Formula	Space group	System	Method	Sb isomer shift relative to InSb [mm/s]	Sb quadrupole coupling constant [mm/s]	Vzz(Sb) [×10²¹ V/m²]	η of the EFG at Sb
Y4SbAsTe2	No. 10	121Sb Mössbauer spectrum	r2SCAN+rVV10	1.70	-0.50	1.14	0.41
Ba3CuSb2O9	C2/m	121Sb Mössbauer spectrum	DFT (r2SCAN)	7.42	2.28	-5.21	0.96
Rb3GdSb2O6	No. 164	121Sb Mössbauer spectrum	DFT (r2SCAN)	0.61	13.29	-30.3	0.00
SnGeSb2	No. 166	121Sb Mössbauer spectrum	r2SCAN+rVV10	-1.60	-0.21	0.47	0.00
Ba2AlSb2	No. 72	121Sb Mössbauer spectrum	r2SCAN+rVV10	0.95	6.78	-15.5	0.29
Ni5ZnSb	No. 123	121Sb Mössbauer spectrum	DFT (r2SCAN)	1.91	4.30	-9.81	0.00
Ag4SbS5	No. 87	121Sb Mössbauer spectrum	DFT (r2SCAN)	-2.82	-5.51	12.6	0.00
Ti2Pt2GaSb	No. 122	121Sb Mössbauer spectrum	DFT (r2SCAN)	2.40	-0.57	1.30	0.00
CsSrSbSe4	P21/m	121Sb Mössbauer spectrum	r2SCAN+rVV10	1.85	-0.57	1.30	0.88
Zn2FeSbO6	No. 11	121Sb Mössbauer spectrum	DFT (r2SCAN)	7.65	-7.65	17.4	0.12
La6In2Sb	No. 189	121Sb Mössbauer spectrum	DFT (r2SCAN)	1.39	2.10	-4.79	0.00
La2BiSb	No. 166	121Sb Mössbauer spectrum	r2SCAN+rVV10	1.07	0.12	-0.28	0.00
Y10Sb3Te3	No. 189	121Sb Mössbauer spectrum	r2SCAN+rVV10	1.82	-1.95	4.45	0.36
AgSbSe2	No. 166	121Sb Mössbauer spectrum	DFT (r2SCAN)	-7.60	-0.16	0.37	0.00
Sr2Pd6InSb	No. 12	121Sb Mössbauer spectrum	DFT (r2SCAN)	1.95	4.02	-9.16	0.64
Sc4InSbO	No. 63	121Sb Mössbauer spectrum	DFT (r2SCAN)	1.81	1.52	-3.46	0.10
La5Sb3Br	No. 193	121Sb Mössbauer spectrum	r2SCAN+rVV10	1.33	-2.39	5.46	0.17
Cs3Sb2Br6Cl3	P-3m1	121Sb Mössbauer spectrum	r2SCAN+rVV10	-9.06	1.95	-4.46	0.00
ZrSbS4	C2/m	121Sb Mössbauer spectrum	r2SCAN+rVV10	-2.71	-1.39	3.17	0.39
Bi3Mg2Sb3O14	No. 166	121Sb Mössbauer spectrum	DFT (r2SCAN)	8.19	5.95	-13.6	0.17
CaTiSb(PO4)3	No. 161	121Sb Mössbauer spectrum	DFT (r2SCAN)	-5.78	17.59	-40.1	0.00
La4Sb2N	No. 139	121Sb Mössbauer spectrum	r2SCAN+rVV10	1.47	2.35	-5.36	0.00
Zr5VSb2	No. 140	121Sb Mössbauer spectrum	DFT (r2SCAN)	2.00	5.81	13.2	1
Cd2SbAt	No. 122	121Sb Mössbauer spectrum	r2SCAN+rVV10	0.99	-0.22	0.51	0.00